Computed values

PBEsol predicts that W₅AlTa₄ (P4/mmm, No. 123) (+0.5% biaxial strain in the (001) plane) has a density of states within about 0.2 eV of the Fermi energy of 0.701 states/eV per atom, a strain energy per atom of 0.794 meV/atom and an average of the two in-plane principal stresses (tension taken as positive) of 1.973 GPa. r2SCAN gives MnNa₃H₆ (R3̄, No. 148) (-3.6% biaxial strain in the (11-20) plane) a magnetic moment per atom of 0.20 μB per atom. PBEsol predicts that Li₂NaP (R3m, No. 160) has a mean atomic volume of 19.1 Å3/atom. PBEsol predicts that PbHgS₂ (P4̄m2, No. 115) (at 0.5 GPa) (remark: without LO-TO splitting) has a highest phonon wavenumber at q = 0 (without LO–TO splitting) of 255 cm-1. vdW-DF3-opt2 gives InHg₂KSe₄ (I222, No. 23) an average electron effective mass of 0.25 m₀. r2SCAN+rVV10 predicts that Al₂Zn₂Y (I4/mmm, No. 139) has a density of states within about 0.2 eV of the Fermi energy of 0.256 states/eV per atom. r2SCAN gives ZrVSe4 (C2/m) a density of states within about 0.2 eV of the Fermi energy of 0.344 states/eV per atom, a degree of spin polarisation around E_F of 63.03 % and a highest spin moment of any atom of 1.452 Bohr magnetons. TASK gives Zn₃HgMg₂Te₆ (P3m1, No. 156) a hole effective mass (harmonic mean over directions) of 0.352 m₀. r2SCAN+D3(BJ) predicts that Mg₂SiGeN₄ (Pc, No. 7) has an average electron effective mass of 0.31 m₀. HISS predicts that AuNi₂Pt₃ (P4/mmm, No. 123) (at 10 GPa) has a magnetic moment per atom of 0.57 μB per atom. PET-OMAD-S (machine-learned potential) gives Cu₄Cd (I4/m, No. 87) a minimum optical phonon frequency ω_min at the Γ point (imaginary modes negative) of 118.9 cm-1. r2SCAN predicts that RbScZnBr6 (P312) has a static dielectric constant ε_0 of 8.2. optPBE-vdW predicts that AgCu (P3̄m1, No. 164) has a density of states within about 0.2 eV of the Fermi energy of 0.299 states/eV per atom, an arithmetic mean of the Voigt and Reuss shear moduli of 30.60 GPa, a Young's modulus E in the Hill approximation of 83.40 GPa, an elastic constant C11 of 146.8 GPa, an elastic constant C12 of 89.25 GPa and an elastic constant C13 of 69.36 GPa. r2SCAN predicts that CaHOF (R3m, No. 160) (+1.6% biaxial strain in the (0001) plane, other dimensions held) has a mean nearest-neighbour distance of 1.539 Å, a d_min(H–first shell) of 0.969 Å and a longest H bond length in the first coordination shell of 0.969 Å. mBEEF predicts that Ba₃GeS₅ (P4̄3m, No. 215) has an average electron effective mass of 0.69 m₀. AFQMC gives InLiTe₂ (P3m1, No. 156) a cohesive energy of the solid of 2.884 eV atom⁻¹. PBEsol+DMFT predicts that RhIrCa (Imma, No. 74) has a largest long-lived d-shell local moment in the paramagnetic state of 0.101 Bohr magnetons, a maximum equal-time d-shell moment of 1.170 Bohr magnetons and a ratio of the quasiparticle effective mass to the band mass of 1.098. r2SCAN gives Sc4Zn3Mg (R-3m) an electrical resistivity at 300 K of 33.7 μΩ-cm. r2SCAN predicts that AuK₄ICl₂ (P2/m, No. 10) has a static dielectric constant ε_0 of 5.4. SCAN+rVV10 predicts that AlZnHf₄C₂ (P6̄m2, No. 187) has a computed energy band gap of 0.00 eV. LDA predicts that GaPdSrBa (R3m, No. 160) (remark: doubtful: it includes the strain energy of another functional's geometry) has a formation energy from the elements of -0.50 eV atom⁻¹. PBEsol predicts that KYSe₂ (P3̄m1, No. 164) has a formation energy from the elements of -1.74 eV atom⁻¹. r2SCAN+rVV10 predicts that Al₂Ga₂BN₅ (R3m, No. 160) has a mean atomic volume of 9.9 Å3/atom. PBEsol predicts that Zr3Ni2Ga (P4/mmm) has a formation energy from the elements of -0.44 eV atom⁻¹. LDA gives SnGe₅S₂Te₄ (Cm, No. 8) (remark: doubtful: it includes the strain energy of another functional's geometry) a formation energy from the elements of -0.19 eV atom⁻¹. r2SCAN gives PbTa2O6 (P4/mmm) (+1.5% uniaxial strain along [001]) an average lateral strain of -0.381 %. PBEsol gives GaZnPdBa (R3m, No. 160) (remark: doubtful) a Drude plasma energy ħω_p along the c axis of 2.527 eV and a ρ_0 × λ (∥ c) of 39.92 10⁻¹⁶ Ω m². HSE06 gives zinc-blende BeO (-1% biaxial strain in the (110) plane) a computed energy band gap of 8.67 eV. Experimentally, unstrained BeO (wurtzite, P63mc) has a band gap of 10.5 eV (approximate value). r2SCAN gives Al₂Zn₅S₈ (I4̄m2, No. 119) a computed energy band gap of 2.96 eV. r2SCAN gives wurtzite BN (-2.4% uniaxial strain along [1-100]) a strain energy per atom of 10.83 meV/atom and a longitudinal stress in uniaxial tension (+) or compression (−) of -24.19 GPa. PBEsol+DMFT gives ScRhPt2 (P4/mmm) a computed energy band gap of 0.00 eV. PBEsol predicts that ZnCu₂I₄ (P4̄2m, No. 111) has a mean atomic volume of 29.7 Å3/atom.